Calculated properties

Formula & Space group & measured & Method & Result \\
\hline
RaI$_2$O$_6$ & C2/c, no. 15 & - & GGA-PBE & mass per unit volume 5.09 g/cm³; energy of cohesion 3.54 eV per atom \\
UPtGe & Pnma & - & r²SCAN & mass per unit volume 13.94 g/cm³; formation energy with respect to competing phases -99 meV per atom; energy of cohesion 5.87 eV per atom; N(E$_F$) 0.56 per eV per atom \\
Cs3KV2O6F2 & P-3m1 & - & r2SCAN+rVV10 & mass per unit volume 3.96 g/cm³; energy of cohesion 4.98 eV per atom \\
SnHfO$_3$ & Pnma, no. 62 & - & r²SCAN & mass per unit volume 8.08 g/cm³; formation energy with respect to competing phases 191 meV per atom; energy of cohesion 6.28 eV per atom \\
LiClO$_4$ (lithium perchlorate) & Cc, no. 9 & LiClO4 (orthorhombic, Pnma): density 2.428 g/cm³ & r2SCAN+rVV10 & mass per unit volume 2.44 g/cm³; energy of cohesion 3.08 eV per atom \\
VMoO$_5$ (vanadyl molybdate) & Cc, no. 9 & - & r²SCAN & mass per unit volume 4.92 g/cm³; formation energy with respect to competing phases 54 meV per atom; energy of cohesion 5.77 eV per atom \\
LuOCl (lutetium oxide chloride) & P2$_1$3, no. 198 & - & r²SCAN & mass per unit volume 7.33 g/cm³; energy of cohesion 6.08 eV per atom \\
V$_4$Ba$_3$K$_4$O$_{15}$ & R$\bar{3}$m, no. 166 & - & r2SCAN+U & mass per unit volume 3.37 g/cm³ \\
Tl3CdSbO5 & P-1 & - & r2SCAN+rVV10 & mass per unit volume 8.52 g/cm³; energy of cohesion 3.71 eV per atom \\
Rb3CuF5 & P4/mbm & - & r²SCAN & mass per unit volume 4.18 g/cm³; formation energy with respect to competing phases 7 meV per atom; energy of cohesion 3.78 eV per atom \\
NaAg3F4 & Pm-3m & - & r²SCAN & mass per unit volume 6.04 g/cm³; formation energy with respect to competing phases 37 meV per atom; energy of cohesion 3.22 eV per atom \\
NaVMoCl6 & No. 146 & - & r2SCAN+U & mass per unit volume 3.03 g/cm³ \\
CsGeSbS4 & P21 & - & GGA-PBE & mass per unit volume 3.43 g/cm³; formation energy with respect to competing phases -1 meV per atom; energy of cohesion 3.39 eV per atom \\
SrLiCl$_3$ & P6$_3$/mmc, no. 194 & - & r2SCAN+rVV10 & mass per unit volume 3.20 g/cm³; energy of cohesion 3.97 eV per atom \\
UO2(OH) & Pna21 & - & r2SCAN+rVV10 & mass per unit volume 7.18 g/cm³; formation energy with respect to competing phases 47 meV per atom; energy of cohesion 6.11 eV per atom \\
Ni$_4$Fe$_3$V & I4/mmm, no. 139 & - & r2SCAN+rVV10 & mass per unit volume 8.41 g/cm³; formation energy with respect to competing phases 27 meV per atom; energy of cohesion 5.04 eV per atom; N(E$_F$) 0.41 per eV per atom \\
MgPt(CN)2 & Amm2 & - & r²SCAN & mass per unit volume 5.17 g/cm³; formation energy with respect to competing phases 264 meV per atom; energy of cohesion 5.61 eV per atom; N(E$_F$) 0.06 per eV per atom \\
Au2TiIn & Fm-3m & - & r²SCAN & mass per unit volume 12.83 g/cm³; formation energy with respect to competing phases 77 meV per atom; energy of cohesion 3.80 eV per atom; N(E$_F$) 0.49 per eV per atom \\
Fe$_2$NiF$_8$ & Immm, no. 71 & - & GGA-PBE & mass per unit volume 3.86 g/cm³; formation energy with respect to competing phases 85 meV per atom; energy of cohesion 4.15 eV per atom \\
Mn$_2$SiN$_3$ & Cc, no. 9 & - & r²SCAN & mass per unit volume 4.65 g/cm³; formation energy with respect to competing phases 70 meV per atom; energy of cohesion 5.07 eV per atom \\
CsC$_2$N$_3$ (caesium dicyanamide) & P1, no. 1 & - & r2SCAN+rVV10 & mass per unit volume 3.49 g/cm³; energy of cohesion 5.38 eV per atom \\
Sr2Th3Pa2O13 & R3m & - & r²SCAN & mass per unit volume 8.65 g/cm³; energy of cohesion 7.42 eV per atom \\
Gd$_2$Ba$_7$O$_{10}$ & R$\bar{3}$m, no. 166 & - & r²SCAN & mass per unit volume 6.52 g/cm³; formation energy with respect to competing phases 31 meV per atom; energy of cohesion 5.66 eV per atom \\
CrMg$_3$S$_4$ & Pm$\bar{3}$m, no. 221 & - & GGA-PBE & mass per unit volume 3.01 g/cm³; formation energy with respect to competing phases 49 meV per atom; energy of cohesion 3.79 eV per atom; N(E$_F$) 0.10 per eV per atom \\
YGeTe & P4/nmm, no. 129 & - & GGA-PBE & mass per unit volume 6.27 g/cm³; formation energy with respect to competing phases 98 meV per atom; energy of cohesion 4.37 eV per atom; N(E$_F$) 0.54 per eV per atom \\
Cd2CoFeO6 & P21/c & - & r2SCAN+U & mass per unit volume 6.88 g/cm³; formation energy with respect to competing phases 127 meV per atom \\
Ni$_4$ScY & F$\bar{4}$3m, no. 216 & - & r²SCAN & mass per unit volume 7.17 g/cm³; formation energy with respect to competing phases 13 meV per atom; energy of cohesion 4.88 eV per atom; N(E$_F$) 0.50 per eV per atom \\
PdYSb & P6$_3$mc, no. 186 & - & r²SCAN & mass per unit volume 7.80 g/cm³; formation energy with respect to competing phases 56 meV per atom; energy of cohesion 4.78 eV per atom; N(E$_F$) 0.07 per eV per atom \\
FeCoS$_4$ & P2$_1$/c, no. 14 & - & r²SCAN & mass per unit volume 4.94 g/cm³; formation energy with respect to competing phases 20 meV per atom; energy of cohesion 4.00 eV per atom; N(E$_F$) 0.25 per eV per atom \\
Ga$_2$Ti$_6$B & P$\bar{6}$2m, no. 189 & - & r²SCAN & mass per unit volume 5.30 g/cm³; energy of cohesion 4.93 eV per atom; N(E$_F$) 0.89 per eV per atom \\
MnK$_2$Se$_2$ & Ibam, no. 72 & - & r²SCAN & mass per unit volume 3.22 g/cm³; formation energy with respect to competing phases -39 meV per atom; energy of cohesion 3.30 eV per atom \\
GaMn$_2$Li$_2$Te$_5$ & C2, no. 5 & - & r²SCAN & mass per unit volume 4.52 g/cm³; formation energy with respect to competing phases 63 meV per atom; energy of cohesion 3.03 eV per atom; N(E$_F$) 0.35 per eV per atom \\